DFT results

compound, space group, case, method, remark, result
Co₃Ni₃Cd₂N₂, Pmmm, uniaxially strained by +4.5% along [100], r²SCAN, -, DOS near EF (about ±0.2 eV) 0.486 states/eV per atom; spin polarisation near the Fermi level -57.87 %; maximum local spin moment 1.418 μB
Ca₂TiTaO₆, P4/mmm, -, PBE, -, DOS near EF (about ±0.2 eV) 0.221 states/eV per atom
Ti₂InN, P6₃/mmc, under an applied pressure of 9 GPa, PW91, -, DOS near EF (about ±0.2 eV) 0.484 states/eV per atom
TiMn₅Sn₂, Amm2, -, PBE, doubtful, DOS near EF (about ±0.2 eV) 0.765 states/eV per atom; spin polarisation near the Fermi level -13.35 %; maximum local spin moment 2.257 μB
InPb, Pm-3m, on the lattice of LiPb, r²SCAN, -, DOS near EF (about ±0.2 eV) 0.420 states/eV per atom; avg. Fermi velocity vF 15.07 10⁵ m/s; elastic stiffness c11 117.4 GPa; elastic stiffness c12 142.3 GPa; elastic stiffness c44 44.56 GPa
ZrMoCN, P3m1, [112̄0]–[11̄00] shear strain: +1.12%, vdW-DF-cx, -, DOS near EF (about ±0.2 eV) 0.701 states/eV per atom; avg. Fermi velocity vF 3.197 10⁵ m/s; strain-induced change in total energy 0.686 meV per atom; shear stress component 1.676 GPa
Cu₂NF, P4̄m2, ε_biax = -1.6% in the (001) plane, PBE, -, DOS near EF (about ±0.2 eV) 0.330 states/eV per atom; avg. Fermi velocity vF 3.421 10⁵ m/s; strain-induced change in total energy 2.981 meV per atom; average in-plane stress (tensile positive) -2.223 GPa
Y₃ScRh₄, Im3̄m, cell parameters taken from Y₃ScCu₄, PBE, -, DOS near EF (about ±0.2 eV) 0.495 states/eV per atom
W6CoCu, Pm-3, -, WC, "doubtful: the average over energy may be far from the value at the Fermi level itself, and can even change the other way", DOS near EF (about ±0.2 eV) 1.041 states/eV per atom
body-centered cubic Pt, -, -, PBE, -, DOS near EF (about ±0.2 eV) 0.995 states/eV per atom; avg. Fermi velocity vF 6.679 10⁵ m/s
CuInO₂, P4mm, under an applied pressure of 2 GPa, PBE, -, DOS near EF (about ±0.2 eV) 0.336 states/eV per atom; avg. Fermi velocity vF 5.189 10⁵ m/s
CaMn₃Te₄, P3̄m1, -, PBE, not the ground state, DOS near EF (about ±0.2 eV) 0.517 states/eV per atom; spin polarisation near the Fermi level 43.51 %; maximum local spin moment 3.927 μB
RuPd₂NiSi₄, Pm, uniaxially strained by +2.4% along [100], r²SCAN, -, DOS near EF (about ±0.2 eV) 0.211 states/eV per atom
SnReS₂Se₂, P3m1, -, PBEsol, -, DOS near EF (about ±0.2 eV) 0.513 states/eV per atom
CoNiGeSi, P2₁, -, r²SCAN, -, DOS near EF (about ±0.2 eV) 0.440 states/eV per atom
EuAu₂Sn, Fm3̄m, ε_biax = -1.2% in the (110) plane, PBEsol, doubtful, DOS near EF (about ±0.2 eV) 1.034 states/eV per atom; spin polarisation near the Fermi level 66.28 %